amorphous In-Ga-Zn oxide (In:Ga:Zn = 1:3:2), In atom (neighbours O at 2.11, 2.12, 2.15 and 2.19 Å; H at 1.80 Å; nearest metal Zn at 3.00 Å; 1.8 Å from the defect) at interstitial H (charge -1; as H on metal; nearest metals In at 1.8 Å, Zn at 2.0 Å, In at 2.8 Å, Ga at 2.9 Å and Zn at 3.2 Å) | LAK on r2SCAN geometries (remark: such values missed their lab check, which had only other elements; a learned potential made the glass; usually not the lowest form at this charge) | C_Q(¹¹⁵In) -79 MHz | asymmetry η_Q of the quadrupole coupling tensor 0.80
isolated neutral Cl–Ar diatomic system, lowest-energy electronic solution found, vs. two non-interacting atoms | scalar-relativistic CCSD(T) (remark: not checked against measurements) | interaction energy at a separation of 1.8 Å 4.834 eV | interaction energy at a separation of 2 Å 2.355 eV | interaction energy at a separation of 2.2 Å 1.111 eV | interaction energy at a separation of 2.4 Å 0.504 eV | interaction energy at a separation of 2.6 Å 0.213 eV | interaction energy at a separation of 2.8 Å 0.075 eV